Computed values

| crystal | system | functional | remark | result |
|---|---|---|---|---|
| aqueous reaction HF + H16Ge10 (SMILES [GeH2]1[GeH]2[GeH2][GeH]3[GeH2][GeH]1[GeH2][GeH]([GeH2]2)[GeH2]3) → H17FGe10 (SMILES [F][GeH]1[GeH2][GeH]2[GeH2][GeH]([GeH3])[GeH2][GeH]([GeH2]1)[GeH2]2) | undissociated molecules at 1 mol/L in pure water, no explicit solvent | ωB97M-V/SMD//B3LYP-D4 | checked against only a few measurements; the continuum hydrates HF too weakly | Gibbs free energy change for the reaction at 25 °C 12.4 kJ/mol; change in electronic energy on reaction -13.3 kJ/mol |
| process HF + SiH2(OH)(SiH3) → SiHF(OH)(SiH3) + H2 in the aqueous phase | undissociated molecules at 1 mol/L in pure water, no explicit solvent | ωB97M-V/C-PCM//B3LYP-D4 | checked against only a few measurements | Gibbs free energy change for the reaction at 25 °C -117.6 kJ/mol |
| process HF + AlCl2(AsH2)(H2O) → AsH3 + AlFCl2(H2O) in the aqueous phase | undissociated molecules at 1 mol/L in pure water, no explicit solvent | ωB97M-V/SMD//B3LYP-D4 | checked against only a few measurements; the continuum hydrates HF too weakly | Gibbs free energy change for the reaction at 25 °C -132.5 kJ/mol; change in electronic energy on reaction -123.8 kJ/mol |
| reaction H3PO4 + Al(OH)2(AsH2)(H2O) → P(O)(OH)2(OAl(OH)2(H2O)) + AsH3 in aqueous solution | undissociated molecules at 1 mol/L in pure water, no explicit solvent | DLPNO-CCSD(T)/CBS//B3LYP-D4 plus ωB97M-V/SMD solvation | checked against only a few measurements | Gibbs free energy change for the reaction at 25 °C -123.7 kJ/mol |